First-principles data

1. FeMn2NZn (P4/mmm, no. 123), (100) facet: DFT (r2SCAN) (remark: on the MnZn side of (100), next to Mn and Zn) DFT-r2SCAN energy of side-by-side H2 dissociation products -0.40 eV
2. Ag3Mg9Sr (C2/m, no. 12), (11-1) facet: DFT (r2SCAN) (remark: on the second side of (11−1), next to Ag, Mg and Sr) DFT-r2SCAN energy of side-by-side H2 dissociation products -0.37 eV
3. ZrCoGa (P-62m), (11-21) surface: DFT (r2SCAN) (remark: on the ZrCo side of (11−21), next to Co, Ga and Zr) DFT-r2SCAN energy of side-by-side H2 dissociation products -1.29 eV
4. Sc4O (P2/m), (102) surface: DFT (r2SCAN) (remark: on (102), next to Sc) DFT-r2SCAN energy of side-by-side H2 dissociation products -1.99 eV
5. OTi2Zr (Cmmm, no. 65), (021) facet: DFT (r2SCAN) (remark: on (021), next to Ti and Zr) DFT-r2SCAN energy of side-by-side H2 dissociation products -2.37 eV
6. Co2InY2 (Cmmm, no. 65), (010) facet: DFT (r2SCAN) (remark: on the Y side of (010), next to Co and Y) DFT-r2SCAN energy of side-by-side H2 dissociation products -1.71 eV
7. Cu2ZnGeTe3S (Cm), (010) surface: DFT (r2SCAN) (remark: on (010), next to Cu, Te and Zn) DFT-r2SCAN energy of side-by-side H2 dissociation products 0.49 eV
8. ordered Hf0.5Zr0.5W2 (F-43m, no. 216), (311) facet: DFT (r2SCAN) (remark: on the second side of (311), next to W and Zr) DFT-r2SCAN energy of side-by-side H2 dissociation products -1.78 eV